Computed values

Ba1 Cu2 Ga3 (space group #191)
functional: DFT-r2SCAN
interband ε2 (3 eV): 9.8
interband ε2 (5 eV): 6.8

AgC2N3 (space group P3121)
functional: r2SCAN+rVV10
electrons per atom (filled shells, Ag 4d): 9.8
band centre from the valence band top (filled shells, Ag 4d): -2.15 eV
electrons per atom (filled shells, C 2p): 2.1
band centre from the valence band top (filled shells, C 2p): -5.03 eV
electrons per atom (filled shells, N 2p): 3.9
band centre from the valence band top (filled shells, N 2p): -4.03 eV

Mn1 Rh1 Sn1 (space group #194)
functional: DFT-r2SCAN
states at the Fermi level per eV per atom of its element (Mn 3d): 0.25
states at the Fermi level per eV per atom of its element (Rh 4d): 0.41
states at the Fermi level per eV per atom of its element (Sn 5s): 0.040
states at the Fermi level per eV per atom of its element (Sn 5p): 0.30

Sr2Pt7GaP3 (space group I-4m2)
functional: DFT-r2SCAN
calculated band gap with spin-orbit coupling: 0.00 eV

C11H21AuCl4N2 (space group #36)
functional: r2SCAN+rVV10
mean electron mass: 2.10 electron masses

Ba3 Ga2 Zn9 (space group #71)
functional: DFT-r2SCAN
mean Bader basin volume (Ba): 28.8 Å³
mean Bader basin volume (Zn): 22.5 Å³
mean Bader basin volume (Ga): 20.7 Å³

Ca1 In2 Te4 (space group #66)
functional: r2SCAN+rVV10 shifted to the HSE06 gap
calculated onset above band gap: 0.67 eV
onset of direct absorption at 10 per μm: 2.42 eV
direct absorption at 589 nm: 0.71 per μm
efficiency of an ideal solar cell 0.5 μm thick by direct absorption: 12.8 %

C14H10O6S (space group P21/m)
functional: r2SCAN+rVV10
nearest neighbours (H–O): 1.01 Å
nearest neighbours (C–H): 1.08 Å
nearest neighbours (C–O): 1.23 Å
nearest neighbours (C–C): 1.39 Å
nearest neighbours (O–S): 1.44 Å

H3 O9 P3 Sc2 (space group #176)
functional: DFT-r2SCAN
electron density of states mass: 2.8 m_e
effective density of conduction states at 300 K: 1.2e+20 per cm³
distance to the next conduction band: 0.10 eV
hole mass: 21 m_e
hole density of states mass: 26 m_e
effective density of valence states at 300 K: 3.4e+21 per cm³

C1 I1 Sr1 (space group #12)
functional: r2SCAN+rVV10
mean Bader charge (Sr): 1.56 e
mean Bader charge (C): -0.80 e
mean Bader charge (I): -0.76 e

La2 N7 P3 (space group #15)
functional: DFT-r2SCAN
distance to the next valence band: 0.01 eV

CuCrF5 (space group C2/c)
functional: r2SCAN+U
volume: 12.1 Å³ per atom

Sc5 Sn3 (space group #140)
functional: DFT-r2SCAN
magnetisation: 0.23 T
spin polarisation at Fermi level: 47 %

Sr3LaBiCu2HgO10 (space group P1)
functional: r2SCAN+U
calculated band gap: 0.00 eV

half-Heusler NbIrGe
functional: DFT-r2SCAN
energy above hull: 0.0 meV/atom
cohesive energy: 6.54 eV/atom
density: 11.07 g/cm³
formation energy with spin-orbit coupling: -0.723 eV/atom

B1 In1 Ir3 (space group #221)
functional: DFT-r2SCAN
states at Fermi level with spin-orbit coupling: 0.52 per eV per atom